[rev-vdW-DF2] MoOCl4 adsorbed on Si-terminated tetragonal MoSi2(112) precovered with 7.3 H per nm², 1.24 nm² cell (remark: the layer rearranges into a higher form than its reference, and a lower one may exist): adsorbate net charge from Bader charge analysis = -1.60 e, change in surface work function after adsorption = 0.97 eV, largest harmonic frequency of the adsorbed species = 678 1/cm
[rev-vdW-DF2] AlH(Me-amd) adsorbed on Al-terminated RuAl(100), Me-amd: N,N'-dimethylacetamidinate (remark: some starts fell apart, so it may be short-lived): adsorbate net charge from Bader charge analysis = -1.20 e, adsorbate-induced work function change, one adsorbate per 1.07 nm² = -0.56 eV, largest harmonic frequency of the adsorbed species = 3052 1/cm
[r2SCAN+rVV10] BCl₃ adsorbed on amorphous Al₂O₃ with 7.2 F per nm², molecular adsorbate, areal density 0.90 nm⁻² (remark: partly dissociated, with a bond stretched by over 18%; one small patch, and a learned potential made the glass; the surface is metastable, as it has a lower form; at best metastable, as a reacted form is lower in r2SCAN+rVV10; a bond of the surface opens): Q_Bader(adsorbate), net = 0.00 e, adsorption-induced change in vacuum level, ΔE_vac = 0.16 eV
[r2SCAN+rVV10] HfCp(NMe2)3 adsorbed on amorphous Si2N2O with 1.7 NH2, 3.4 OH and 3.4 NH per nm², molecular adsorbate, areal density 0.85 nm⁻² (remark: one small patch, and a learned potential made the glass; the surface is metastable, as it has a lower form): Q_Bader(adsorbate), net = 0.02 e, adsorption-induced change in vacuum level, ΔE_vac = -0.03 eV
[r2SCAN+rVV10] SiMe3(OH) adsorbed on α-cristobalite SiO2(101) with 2.4 OSiMe3 and 2.4 OH per nm², molecular adsorbate, areal density 0.61 nm⁻² (remark: distant slab atoms move, so it may depend on the cell's size; one of several forms of this termination): Q_Bader(adsorbate), net = 0.02 e, adsorption-induced change in vacuum level, ΔE_vac = -0.04 eV
[r2SCAN+rVV10] Si2H6 adsorbed on Si(100)-(2×1), with one F on each dimer atom, coverage 0.85 per nm², intact (remark: at best metastable, as a reacted form is lower in r2SCAN+rVV10; some Bader basins are ill defined): Q_Bader(adsorbate), net = 0.06 e
[rev-vdW-DF2] CHNC(ads) on Ru(0001): adsorbate net charge from Bader charge analysis = -0.84 e, adsorbate-induced work function change, one adsorbate per 1.02 nm² = 0.01 eV, largest harmonic frequency of the adsorbed species = 2947 1/cm
[rev-vdW-DF2] HF adsorbed on Mo(110) precovered with 8.0 O per nm², 1.12 nm² cell: adsorbate net charge from Bader charge analysis = -0.03 e, change in surface work function after adsorption = 0.02 eV, largest harmonic frequency of the adsorbed species = 2605 1/cm
[r2SCAN+rVV10] O₃ on beta-Si₃N₄ (0001) having 6.0 OH/nm² plus 6.0 NH/nm², molecular adsorbate, areal density 0.67 nm⁻² (remark: the gap nearly closes, so it's sensitive to the cell and method; the surface is metastable, as it has a lower form): Q_Bader(adsorbate), net = -0.03 e, adsorption-induced change in vacuum level, ΔE_vac = -0.14 eV
[rev-vdW-DF2] NiSi(111) slab, Ni/Si-terminated, with adsorbed atomic O: adsorbate net charge from Bader charge analysis = -1.60 e, adsorbate-induced work function change, one adsorbate per 1.16 nm² = 0.10 eV, largest harmonic frequency of the adsorbed species = 568 1/cm
[r2SCAN+rVV10] NH₂/fluorinated w-ZnO(101̄0) (11.9 F nm⁻²), molecular adsorbate, areal density 0.75 nm⁻² (remark: the gap nearly closes, so it's sensitive to the cell and method; the surface is metastable, as it has a lower form; a bond of the surface opens): Q_Bader(adsorbate), net = -0.45 e, adsorption-induced change in vacuum level, ΔE_vac = -0.33 eV, size of the Hirshfeld-partitioned spin moment on the adsorbed species = 0.00 μ_B
[r2SCAN+rVV10] MoF₆ adsorbed on fluorinated monoclinic HfO₂(001) with 7.6 bridging F per nm², molecular adsorbate, areal density 0.95 nm⁻² (remark: partly dissociated, with a bond stretched by over 18%; one of several forms of this termination; the surface is metastable, as it has a lower form; at best metastable, as a reacted form is lower in r2SCAN+rVV10): Q_Bader(adsorbate), net = -0.38 e, adsorption-induced change in vacuum level, ΔE_vac = 0.16 eV
[r2SCAN+rVV10] Co(CO)₃(NO) on an otherwise clean Cu(111) surface, molecular adsorbate, areal density 1.14 nm⁻²: Q_Bader(adsorbate), net = -0.89 e, Φ(with adsorbate) − Φ(without adsorbate) = 0.31 eV
[rev-vdW-DF2] SiH₂Cl(ads) on Rh(111) (remark: some starts fell apart, so it may be short-lived): adsorbate net charge from Bader charge analysis = 0.31 e, adsorbate-induced work function change, one adsorbate per 1.01 nm² = -0.16 eV, largest harmonic frequency of the adsorbed species = 2122 1/cm
[r2SCAN+rVV10] hexafluorobutadiene adsorbed on TiN(111), with a full layer of O in the places of the next N, molecular adsorbate, areal density 1.08 nm⁻² (remark: an idealized termination): Q_Bader(adsorbate), net = 0.02 e, Φ(with adsorbate) − Φ(without adsorbate) = -0.14 eV
[rev-vdW-DF2] CH3NHCH adsorbed on Si-terminated MnP-type RhSi(011) (axes b < a < c): adsorbate net charge from Bader charge analysis = -0.32 e, adsorbate-induced work function change, one adsorbate per 1.58 nm² = -0.62 eV, largest harmonic frequency of the adsorbed species = 3203 1/cm
[rev-vdW-DF2] Mo(NH)Cl₄ on Mo/N-terminated β-Mo₂N(001) (remark: some starts fell apart, so it may be short-lived): adsorbate net charge from Bader charge analysis = -1.41 e, adsorbate-induced work function change, one adsorbate per 1.08 nm² = 1.25 eV, largest harmonic frequency of the adsorbed species = 3363 1/cm
[r2SCAN+rVV10] MoF₆ adsorbed on hydroxylated bixbyite Y₂O₃(111) with 3.1 × 10¹⁴ bridging OH per cm², molecular adsorbate, areal density 0.52 nm⁻² (remark: a bond of the surface opens): Q_Bader(adsorbate), net = -0.95 e, adsorption-induced change in vacuum level, ΔE_vac = 1.00 eV
[r2SCAN+rVV10] SiH2 adsorbed on bare Co(0001), coverage 1.19 per nm², intact: Q_Bader(adsorbate), net = 0.10 e, Φ(with adsorbate) − Φ(without adsorbate) = -0.32 eV, size of the Hirshfeld-partitioned spin moment on the adsorbed species = 0.09 μ_B
[rev-vdW-DF2] Ir(C2H4)F5 adsorbed on Ir(111): adsorbate net charge from Bader charge analysis = -0.97 e, adsorbate-induced work function change, one adsorbate per 1.03 nm² = 0.34 eV, largest harmonic frequency of the adsorbed species = 3139 1/cm
[r2SCAN+rVV10] MoOCl₄ on a distorted clean cubic TaN(100) surface, molecular adsorbate, areal density 0.65 nm⁻² (remark: partly dissociated, with a bond stretched by over 18%; the thin slab distorts; the surface is metastable, as it has a lower form; at best metastable, as a reacted form is lower in r2SCAN+rVV10): Q_Bader(adsorbate), net = -1.95 e, Φ(with adsorbate) − Φ(without adsorbate) = 1.65 eV
[r2SCAN+rVV10] EtI adsorbed on 4H-SiC(0001), with one OH on each top Si atom, molecular adsorbate, areal density 1.02 nm⁻² (remark: an idealized termination): Q_Bader(adsorbate), net = 0.02 e, adsorption-induced change in vacuum level, ΔE_vac = 0.08 eV